Calculated properties

Task: estimate the HSE06+SOC result for SnS [Cmc21].
Answer: intrinsic thermopower at 900 K -191 μV K⁻¹

Task: estimate the r²SCAN+SOC result for Ag₂HgSiTe₄ [I4̄2m, tetragonal] (remark: The undoped crystal's own electrons and holes change the coefficient by 10 μV/K or more up to 10¹⁸ per cm³ at 300 K, up to 10¹⁹ at 600 K and up to 10²⁰ at 900 K, and the second set's often at heavier doping and lower temperature too. Those values, of which some even have their sign reversed, hang on the gap, and on giving electrons and holes the same relaxation time. r2SCAN usually makes a gap too narrow. HSE06 gives these bands a gap of 0.48 eV).
Answer: intrinsic thermopower at 300 K -141 μV K⁻¹, intrinsic thermopower at 600 K -133 μV K⁻¹ and intrinsic thermopower at 900 K -121 μV K⁻¹

Q: What does HSE06+SOC give for half-Heusler MgCuBi [F-43m]?
A: The intrinsic thermopower at 300 K is -3 μV K⁻¹, the intrinsic thermopower at 600 K is -5 μV K⁻¹ and the intrinsic thermopower at 900 K is -8 μV K⁻¹.

Task: estimate the HSE06+SOC result for Ca₄Cu₃P₅Zn₂ [P6₃/mmc, hexagonal].
Answer: thermopower S (undoped, a direction, 300 K) 554 μV K⁻¹, thermopower S (undoped, a direction, 600 K) 302 μV K⁻¹ and thermopower S (undoped, a direction, 900 K) 205 μV K⁻¹